{"compound": "Ir3NiSc4", "space_group": "I4/mmm, No. 139", "system": "Co on the Ir site (site 1 of 2), 1 of 12 replaced", "method": "r²SCAN", "unit-cell parameter a [Å]": 4.474, "c-axis length [Å]": 12.99, "average bond length at the dopant site (8 nearest neighbors) [Å]": 2.730, "volumetric strain based on volume per atom [%]": -0.646}
{"compound": "InMgPt2", "system": "(100)-oriented film, ~8 Å slab cut parallel to the {110} planes of the tetragonal parent structure", "method": "PBEsol", "unit-cell parameter a [Å]": 4.155, "lattice parameter b [Å]": 7.540, "mean NN distance [Å]": 2.712, "thickness t measured between outermost atomic centres [Å]": 6.934}
{"compound": "CKN6O2", "space_group": "P-1, No. 2", "method": "HSE06", "unit-cell parameter a [Å]": 5.138, "lattice parameter b [Å]": 7.007, "c-axis length [Å]": 8.623, "density ρ [g/cc]": 2.013, "mean NN distance [Å]": 1.437, "shortest interatomic distance [Å]": 1.231}
{"compound": "Pd2Te3", "space_group": "P-3m1, No. 164", "method": "r²SCAN", "unit-cell parameter a [Å]": 4.114, "c-axis length [Å]": 16.14, "density ρ [g/cc]": 8.364, "mean NN distance [Å]": 2.748, "shortest interatomic distance [Å]": 2.727}